Computed values

When the [001]-oriented step edge on the (110) face of cubic Ir (Fm-3m) (non-reconstructed (320) vicinal slab, 1 ML step height, 6.8 Å terrace width) is calculated with PBEsol (remark: the same calculation in r2SCAN+rVV10 missed its lab check), the step formation energy E_step per unit cell along the step is 319 meV and the step energy per unit length is 83.2 meV/Å.

When the open step along [11-2] on the Ti-terminated (111) surface of cubic titanium nitride (TiN) (Fm-3m) ((7 11 9) vicinal, unreconstructed one-layer step, 13.4 Å wide terraces, next-to-lowest PBEsol energy edge termination at midpoint chemical potentials, least-coordinated Ti having 2 neighbours, no excess of either element) is calculated with RPBE on rescaled PBEsol geometries (remark: the same calculation in r2SCAN+rVV10 missed its lab check; the unreconstructed terrace may be unstable against steps), the step formation energy E_step per unit cell along the step is 459 meV and the step energy per unit length is 87.5 meV/Å.

When the step along the [1-210] direction, of the type produced by an offcut toward (10-10), on the (10-11)-oriented surface of hexagonal Co (P63/mmc) (monolayer-high step on the unreconstructed (40-43) vicinal surface, 17.0 Å wide terraces with closely spaced top two planes, edge termination second lowest in PBEsol energy, with 6-fold coordinated Co as its least coordinated atom) is calculated with RPBE on rescaled PBEsol geometries (remark: the same calculation in r2SCAN+rVV10 missed its lab check; depends on the convention for the terraces' area, here their perpendicular projection), the step formation energy E_step per unit cell along the step is 385 meV and the step energy per unit length is 153.2 meV/Å.